palladium (001) on top of yttrium orthosilicate (001); r2SCAN+rVV10; interfacial spacing d 1.78 Å
silver (001) on top of yttrium tantalate (010); r2SCAN+rVV10; interfacial spacing d 2.32 Å
platinum (001) on top of polar orthorhombic hafnia-structured hafnium oxide (210); r2SCAN+rVV10; interfacial spacing d 1.97 Å
Cu(001) on ZnTiO3(10−14) (ilmenite structure); r2SCAN+rVV10; interfacial spacing d 1.44 Å
zirconium (0001) on top of yttrium fluoride (111); r2SCAN+rVV10; interfacial spacing d 1.44 Å
silver (111) on top of magnesium fluoride (100); r2SCAN+rVV10; interfacial spacing d 2.68 Å
titanium nitride (001) on top of polar orthorhombic hafnia-structured hafnium oxide (110); r2SCAN+rVV10; interfacial spacing d 1.98 Å
niobium (110) on top of magnesium titanate (10−14); r2SCAN+rVV10; interfacial spacing d 1.43 Å
sodium (110) on top of magnesium oxide (110); r2SCAN+rVV10; interfacial spacing d 1.85 Å
Cu(111) on CeO2(111) (fluorite structure); r2SCAN+rVV10; interfacial spacing d 1.82 Å
ruthenium aluminide (110) on top of scandium oxide (110); r2SCAN+rVV10; interfacial spacing d 2.16 Å
tantalum (110) on top of BaO-terminated barium titanate (001); r2SCAN+rVV10 (remark: the interface didn't stay intact); interfacial spacing d 2.24 Å
Ti(0001) on IrO2(110) (rutile structure); r2SCAN+rVV10; interfacial spacing d 0.83 Å
palladium (001) on top of rutile-structured silica (100); r2SCAN+rVV10; interfacial spacing d 2.45 Å
tin (100) on top of baddeleyite-structured zirconia (−111); r2SCAN+rVV10; interfacial spacing d 2.37 Å
iridium (111) on top of Hf-terminated strontium hafnate (101); r2SCAN+rVV10; interfacial spacing d 2.16 Å
niobium (110) on top of β-gallia-structured alumina (100); r2SCAN+rVV10; interfacial spacing d 2.45 Å
Cu(001) on YTaO4(−111) (M′-fergusonite structure); r2SCAN+rVV10; interfacial spacing d 1.66 Å
Rh(001) on BiOCl(001) (matlockite structure); r2SCAN+rVV10; interfacial spacing d 2.11 Å
platinum (001) on top of BaO-terminated barium stannate (001); r2SCAN+rVV10; interfacial spacing d 2.54 Å
molybdenum (110) on top of yttrium tantalate (010); r2SCAN+rVV10; interfacial spacing d 1.93 Å
zirconium (0001) on top of potassium bromide (110); r2SCAN+rVV10; interfacial spacing d 2.27 Å
tungsten (110) on top of baddeleyite-structured hafnium oxide (−111); r2SCAN+rVV10; interfacial spacing d 1.56 Å
vanadium (110) on top of magnesium oxide (001); r2SCAN+rVV10; interfacial spacing d 2.32 Å
nickel (111) on top of Si-terminated lanthanum oxyorthosilicate (010); r2SCAN+rVV10; interfacial spacing d 1.90 Å
titanium nitride (001) on top of tantalum(V) nitride (110); r2SCAN+rVV10; interfacial spacing d 2.03 Å
copper (111) on top of titanium carbide (110); r2SCAN+rVV10; interfacial spacing d 1.81 Å
Al(001) on Mo2N(001) (anti-anatase structure); r2SCAN+rVV10; interfacial spacing d 1.92 Å
titanium (0001) on top of polar orthorhombic hafnia-structured hafnium oxide (110); r2SCAN+rVV10; interfacial spacing d 1.52 Å
rhodium (001) on top of cadmium fluoride (111); r2SCAN+rVV10; interfacial spacing d 2.07 Å
silver (001) on top of calcium stannate (001); r2SCAN+rVV10; interfacial spacing d 1.91 Å
Cu(111) on WO3(010) (monoclinic tungsten trioxide structure); r2SCAN+rVV10; interfacial spacing d 1.35 Å